Computed values

r2SCAN+rVV10 predicts that Hf2TeO6 (space group I4/mmm) has an atomic volume of 11.2 Å3/atom. r2SCAN+rVV10 predicts that NiPtS2 (space group Pm) has an atomic volume of 16.3 Å3/atom. r2SCAN+D4 predicts that ScHfPt2GeAs (space group P21/m) has an atomic volume of 16.8 Å3/atom. DFT (r2SCAN) predicts that LiBC7 (space group Pnma) has an atomic volume of 9.1 Å3/atom. DFT (r2SCAN) gives LiAgF4 (space group C2/m) an atomic volume of 12.2 Å3/atom. DFT (r2SCAN) gives YV5Co3 (space group Pmm2) an atomic volume of 14.2 Å3/atom. DFT (r2SCAN) gives LiTi2WN5 (space group Cmc21) (non-spin-polarized) an atomic volume of 10.6 Å3/atom. r2SCAN+rVV10 predicts that ScPS4 (space group P21/c) has an atomic volume of 24.0 Å3/atom. DFT (r2SCAN) predicts that InAl3N4 (space group Cm) has an atomic volume of 11.6 Å3/atom. DFT-PBEsol gives MgScV2MoN5 (space group P63mc) an atomic volume of 9.4 Å3/atom. DFT (r2SCAN) predicts that CsBiMoSe5 (space group P1) has an atomic volume of 34.1 Å3/atom. r2SCAN+rVV10 predicts that GaSnSbSe5 (space group P63mc) has an atomic volume of 26.0 Å3/atom. DFT (r2SCAN) gives CaB2SeO6 (space group P21/c) (non-spin-polarized) an atomic volume of 11.9 Å3/atom. DFT (r2SCAN) gives Hf2Mn3SiH3 (space group R3m) an atomic volume of 10.6 Å3/atom. DFT (r2SCAN) predicts that Y2ZnGeO6 (space group C2/c) has an atomic volume of 13.5 Å3/atom. DFT (r2SCAN) gives ZrRu2O5 (space group C2/c) an atomic volume of 11.4 Å3/atom. hybrid DFT (HSE06) predicts that BaV2O2F8 (space group P-1) has an atomic volume of 24.1 Å3/atom. r2SCAN+rVV10 predicts that silicon monoselenide (SiSe) (space group F222) has an atomic volume of 24.9 Å3/atom. DFT (r2SCAN) predicts that Ti9N (space group P-3m1) has an atomic volume of 15.9 Å3/atom. r2SCAN+rVV10 predicts that Bi2PdHfO6 (space group P21/c) has an atomic volume of 14.0 Å3/atom. DFT (r2SCAN) gives La2ScNiPt2C4 (space group Pm) an atomic volume of 16.3 Å3/atom. r2SCAN+rVV10 gives Bi2FeTe5 (space group C2/m) an atomic volume of 32.7 Å3/atom. r2SCAN+rVV10 gives BaScInTe4 (space group I-4) an atomic volume of 38.0 Å3/atom. DFT (r2SCAN) gives BeV3N4 (space group P63mc) an atomic volume of 8.3 Å3/atom.